Computed values

compound; theory; result
CuGaS₂(110)/cubic SrZrO₃(110); r2SCAN+rVV10 with HSE06 band edges; "valence band offset ΔE_v (positive if lower in SrZrO₃) 1.93 eV; conduction band offset ΔE_c (positive if lower in SrZrO₃) -0.736 eV"
GaSb(111)A/Bi₂Se₃(0001); r2SCAN+rVV10 with HSE06 band edges; "valence band offset ΔE_v (positive if lower in Bi₂Se₃) 1.11 eV; conduction band offset ΔE_c (positive if lower in Bi₂Se₃) 1.50 eV"
CaSe(100)/PbSe(100); r2SCAN+rVV10 with HSE06 band edges; "valence band offset ΔE_v (positive if lower in PbSe) -1.11 eV; conduction band offset ΔE_c (positive if lower in PbSe) 1.42 eV"
InGaAs₂(001) [zincblende (100)]/CuSbS₂(001); r2SCAN+rVV10 with HSE06 band edges; "valence band offset ΔE_v (positive if lower in CuSbS₂) 0.745 eV; conduction band offset ΔE_c (positive if lower in CuSbS₂) -0.335 eV"